- Sr2CeNb2N6 (space group #139): mBJ calculated difference between the lowest direct gap and the fundamental band gap in mBJ 0.18 eV